Ga2ZnSc3 (space group No. 164)
functional: DFT (r2SCAN)
formation energy from the elements: -0.59 eV atom⁻¹

Cd2Tb (space group No. 191)
functional: DFT (r2SCAN)
remark: 4f moments left out
logarithmic volume derivative of the magnetic moment: -1.24
bulk modulus: 58.9 GPa

C7H13FeNO9 (space group No. 2)
functional: r2SCAN+U+rVV10
n(N 2p) per atom summed over filled states: 3.3
DOS-weighted average of E − E_VBM over occupied N 2p states: -5.50 eV
n(H 1s) per atom summed over filled states: 0.4
DOS-weighted average of E − E_VBM over occupied H 1s states: -8.03 eV
n(Fe 3d) per atom summed over filled states: 6.1
DOS-weighted average of E − E_VBM over occupied Fe 3d states: -3.33 eV

Gd2Te4O11 (space group No. 15)
functional: DFT (r2SCAN)
average Bader volume of Gd: 13.9 Å^3
average Bader volume of Te: 17.7 Å^3
average Bader volume of O: 14.0 Å^3

Cr3Ta2Ge (space group No. 166)
functional: DFT (r2SCAN)
unscreened Drude plasma energy: 3.14 eV
smallest principal Drude plasma energy ħω_p: 3.00 eV
energy of the lowest-lying plasmon: 21.27 eV
total solar absorptance of an opaque surface: 39 %
luminous transmittance of a 10 nm thick film: 15 %
spectral extent of optical hyperbolicity: 0.00 eV

alpha-Rb2Te (space group Pnma)
functional: hybrid DFT (HSE06)
theoretical band gap: 2.60 eV
experimental value: Rb2Te (phase not stated): band gap = 3.3 eV

NpI4O12 (space group No. 86)
functional: r2SCAN+rVV10
n(O 2p) per atom summed over filled states: 4.8
DOS-weighted average of E − E_VBM over occupied O 2p states: -3.26 eV

GdNa3At6 (space group No. 5)
functional: r2SCAN+rVV10
μ_0M_s: 0.20 T

C5H5N5O5 (space group No. 15)
functional: r2SCAN+rVV10 shifted to the HSE06 gap
RI (long-wavelength limit): 2.05
high-frequency dielectric constant: 4.20
refractive index at 589 nm: 2.30
zero-frequency electronic birefringence Δn(0): 0.872
589 nm birefringence: 1.224
photon energy hν at the 1 per micron onset of direct absorption: 2.33 eV

InPd2Mg2Sc5 (space group No. 127)
functional: DFT (r2SCAN)
avg. Bader charge (Sc): 1.37 e
avg. Bader charge (Mg): 0.59 e
avg. Bader charge (Pd): -2.91 e
avg. Bader charge (In): -2.22 e

AlGa3Ir4La2 (space group No. 115)
functional: DFT (r2SCAN)
N(E_F) with SOC: 0.43 per eV per atom

Cs2ZrI5Br (space group I4mm)
functional: r2SCAN+rVV10
n(Cs 5p) per atom summed over filled states: 6.0
DOS-weighted average of E − E_VBM over occupied Cs 5p states: -7.49 eV
n(Zr 4d) per atom summed over filled states: 2.6
n(I 5p) per atom summed over filled states: 5.4
DOS-weighted average of E − E_VBM over occupied I 5p states: -1.47 eV
n(Br 4p) per atom summed over filled states: 5.4

InMg2Ge (space group No. 11)
functional: DFT (r2SCAN)
PDOS(E_F) of indium 5s orbitals per eV per atom of In: 0.095
PDOS(E_F) of indium 5p orbitals per eV per atom of In: 0.37
PDOS(E_F) of germanium 4s orbitals per eV per atom of Ge: 0.039
PDOS(E_F) of germanium 4p orbitals per eV per atom of Ge: 0.27

MnSrNa2Cl6 (space group No. 146)
functional: r2SCAN+U+rVV10
μ_0M_s: 0.23 T

Bi6Rh7La4 (space group No. 229)
functional: DFT (r2SCAN)
main component V_zz of the EFG tensor at La: 17.2 ×10²¹ V/m²
La-site field-gradient asymmetry parameter: 0.00
absolute value of the nuclear quadrupole coupling constant of lanthanum: 85.4 MHz
max. NQR freq. (La): 18.3 MHz
main component V_zz of the EFG tensor at Bi: 28.0 ×10²¹ V/m²
Bi-site field-gradient asymmetry parameter: 0.00

Nb2InBa3O9 (space group No. 164)
functional: DFT (r2SCAN)
PDOS(E_F) of barium 5d orbitals per eV per atom of Ba: 0.050
PDOS(E_F) of indium 5s orbitals per eV per atom of In: 0.001
PDOS(E_F) of indium 5p orbitals per eV per atom of In: 0.012
PDOS(E_F) of niobium 4d orbitals per eV per atom of Nb: 1.07
PDOS(E_F) of oxygen 2p orbitals per eV per atom of O: 0.055

PtV2TiN (space group No. 123)
functional: DFT (r2SCAN)
closest V–N contact distance: 1.97 Å
closest Ti–N contact distance: 2.06 Å
closest Ti–Pt contact distance: 2.78 Å

Fr3(B12H12)Br (space group R-3m)
functional: r2SCAN shifted to the HSE06 gap
n_o(589 nm): 1.80
n (E ∥ c, λ = 589 nm): 1.79

PtLa2Te (space group No. 160)
functional: r2SCAN+rVV10
average Bader volume of La: 23.8 Å^3
average Bader volume of Pt: 34.4 Å^3
average Bader volume of Te: 42.7 Å^3

ScAg2TlF6 (space group No. 148)
functional: DFT (r2SCAN)
effective mass of electrons in the (001) plane: 0.89 m_e
m_e*[001]: 0.99 m_e

C12H18N4O (space group No. 2)
functional: DFT (r2SCAN)
r2SCAN gap without SOC: 4.83 eV

GaBiSr3O6 (space group No. 14)
functional: DFT (r2SCAN)
electron effective mass m_n* (density of states): 3.6 m_e
conduction band effective density of states N_c at 300 K: 1.7e+20 cm⁻³
energy separation between the two lowest conduction bands: 0.00 eV
m_h*: 1.5 m_e
hole DOS mass m_dh: 2.3 m_e
valence band effective density of states N_v at 300 K: 8.5e+19 cm⁻³

NiBiLa2O6 (space group No. 14)
functional: r2SCAN+U
theoretical band gap with SOC: 0.00 eV

SrFe(PO4)F2 (space group P21/c)
functional: hybrid DFT (HSE06)
theoretical band gap: 3.62 eV